DFT results

formula & symmetry & theory & remark & ε(0) & measured \\
\hline
ordered Li$_{2}$Se$_{0.25}$S$_{0.75}$ & Pm-3m & DFT-PBEsol & - & 7.5 & - \\
PbCdSe$_{2}$ & P-4m2 & DFT (LDA) & doubtful & 13.6 & - \\
beta-NaN$_{3}$ & - & DFT-PBEsol & - & 5.0 & static permittivity = 6.4 \\
TiMg$_{2}$SiO$_{6}$ & R3 & DFT (LDA) & - & 13.4 & - \\
CdGeN$_{2}$ & R-3m & DFT-PBEsol & doubtful & 48.6 & - \\
AlGaSc$_{2}$N$_{4}$ & R3m & DFT-PBEsol & - & 44.2 & - \\
ordered SrTe$_{0.25}$S$_{0.75}$ & Pm-3m & DFT-PBEsol & - & 14.3 & - \\
ZnSiN$_{2}$ & R-3m & DFT-PBEsol & - & 42.3 & - \\
ordered K$_{0.25}$Na$_{0.75}$I & Pm-3m & DFT-PBEsol & - & 8.3 & - \\
ordered Mg$_{3}$Sb$_{0.5}$As$_{1.5}$ & Cm & DFT-PBEsol & doubtful & 27.3 & - \\
PbMg$_{3}$Se$_{4}$ & P-43m & DFT-PBEsol & - & 9.1 & - \\
ordered In$_{0.5}$Sc$_{0.5}$N & P-4m2 & DFT-PBEsol & - & 12.3 & - \\
NaLi3Te2 & Pn-3m & DFT-PBEsol & - & 9.7 & - \\
SnCsAs & P6$_{3}$mc & DFT-PBEsol & doubtful & 14.2 & - \\
InAgCs$_{2}$Cl$_{6}$ double perovskite & Fm-3m & DFT-PBEsol & doubtful & 9.9 & - \\
In$_{2}$Na$_{2}$SeS$_{3}$ & Cm & DFT-PBEsol & - & 15.5 & - \\